rock-salt MgSe (space group Fm-3m), +2.4% uniaxial strain along [001]
functional: PBEsol on HSE06 bands+SOC
directionally averaged electron mobility at 300 K: 126.8 cm² V⁻¹ s⁻¹
μ_e along the stress axis at 300 K: 130.9 cm² V⁻¹ s⁻¹
average μ_e perpendicular to the stress direction at T = 300 K: 124.8 cm² V⁻¹ s⁻¹
μ_p at 300 K (isotropic average): 30.55 cm² V⁻¹ s⁻¹
μ_h along the stress axis at 300 K: 41.15 cm² V⁻¹ s⁻¹
mean transverse hole mobility μ_h (⊥ loading axis, T = 300 K): 25.26 cm² V⁻¹ s⁻¹

Mg4STe3 (space group Cm), +1% biaxial strain in the (001) plane
functional: r²SCAN
a-axis lattice constant: 14.83 Å
lattice parameter b: 4.471 Å
c lattice constant: 7.597 Å
mass density: 3.441 g/cm³
mean nearest-neighbour distance: 2.635 Å
minimum distance from S to its nearest neighbors: 2.477 Å